pristine Ru(0001), band of the bend of SiH bonded to three Ru (mixed with the antisymmetric stretch of H bonded to Ru and Si; symmetric stretch of H bonded to Ru and Si; the higher in wavenumber of 2 such; one mode per cell) at the reacting site before the step SiH3* → SiH2* + H* (earlier: SiH4 dissociates at its bond to H), 1.0 nm² surface cell by rev-vdW-DF2 (remark: not checked against measurements; other bonds also changed, which the equation doesn't show) → infrared intensity I⊥ (per cell, field perpendicular to the surface plane) 0.0 km/mol
ferroelectric orthorhombic hafnium oxide, pair made of a strontium substitutional on hafnium and a fluorine substitutional on oxygen, charge 0, spin 1/2, on the O site with 3 Hf at a mean 2.10 Å, about C1 symmetry, nucleus: Hf with 7 O at 2.02 to 2.27 Å, 2.08 Å from the atom with the most spin by r2SCAN on HSE06 geometries (remark: this charge is never the stable one; the electron may be partly the host's own) → net unpaired spin inside the atomic Voronoi polyhedron -0.013 electrons
(0001)-cut slab of B4 (wurtzite, P63mc) ZnO with 7 cationic layers and vacuum on both sides, 2×2 cell, with 2 × (OH⁻ added on the positive face and H⁺ added on the negative face), doped with 1 In for Zn and 1 N for O per 36 Å² cell, dopants in the outermost cation layer at the polarization's positive face by LDA on r2SCAN+rVV10 geometries (remark: not checked against measurements) → solution energy (taking up bixbyite In2O3 and NH3 and giving off wurtzite ZnO and H2O) 1.119 eV per In
conversion of adsorbed AlI3 and adsorbed NiCl2 into adsorbed AlClI3 and adsorbed NiCl on Al-terminated NiAl(100) by harmonic transition-state theory on r2SCAN+rVV10//rev-vdW-DF2 (remark: the same calculation in rev-vdW-DF2 missed its lab check on barriers; close to its periodic image, so may depend on the cell's size; further bonds break past the saddle) → log10 of the forward rate coefficient in s⁻¹ per surface site at 200 °C, for unit coverages of the reactants 7.1, log10 of the forward rate coefficient in s⁻¹ per surface site at 300 °C, for unit coverages of the reactants 8.0, log10 of the forward rate coefficient in s⁻¹ per surface site at 400 °C, for unit coverages of the reactants 8.6